compound	symmetry	system	functional	remark	surface energy σ [J/m2]
L12 Pt3Zn	Pm-3m	(111) surface, 4.5 Å film	MACE-MPA-0 (machine-learned potential)	-	1.46
orthorhombic ZrPtSi2	Pmc21	(0 1 0) surface, thickness t = 13.8 Å	GGA-PBEsol	-	2.53
monoclinic YNbO4	P2/c	(0 0 1) surface, thickness t = 10.6 Å	SevenNet-0 (machine-learned potential)	-	0.84
monoclinic Zr4AgCu	C2/m	(1 0 0) surface, thickness t = 5.7 Å	SevenNet-0 (machine-learned potential)	-	1.86
tetragonal PtNiSi2	P4mm	(1 1 0) surface, thickness t = 4.6 Å	r2SCAN meta-GGA	doubtful: the cells may differ in a second way, such as a distortion that only some of them made, so their differences needn't come from the stated change	0.80
chalcopyrite CuGaS2	-	(1 1 0) surface, thickness t = 3.8 Å	revPBE	doubtful: it includes the strain energy of another functional's geometry	0.22
15R-ZnS	R3m	(11-20) surface, 3.8 Å film	DFT-LDA	doubtful: it includes the strain energy of another functional's geometry	0.50
trigonal ordered Mg0.5Cd0.5Te	P3m1	(11-20) surface, thickness t = 9.1 Å	GGA-PBEsol	-	0.28
B1 InN	-	(0 0 1) surface, thickness t = 4.7 Å	GGA-PBE	doubtful: it includes the strain energy of another functional's geometry	0.65
antifluorite K2PtBr6	-	(1 1 1) surface, thickness t = 18.3 Å	DFT-LDA	doubtful: it includes the strain energy of another functional's geometry	0.11
ZrTiC2	R-3m	(11-20) surface, 9.6 Å film	PET-OMAD-S (machine-learned potential)	-	3.44
Hf2CN	P4/mmm	(110) surface, 9.1 Å film	SevenNet-l3i5 (machine-learned potential)	-	1.56
monoclinic TiTaGe2Si2	C2	(1 0 0) surface, thickness t = 10.6 Å	GGA-PBE	doubtful: it includes the strain energy of another functional's geometry	1.66
D03 TaW3	-	(1 1 0) surface, thickness t = 6.7 Å	GGA-PBEsol	-	3.55
VO2(R)	-	(0 0 1) surface, thickness t = 5.6 Å	GGA-PBEsol	-	1.25
hexagonal Sr2AgAuBi2	P-6m2	(11-20) surface, thickness t = 9.8 Å	PET-OMAD-S (machine-learned potential)	-	0.67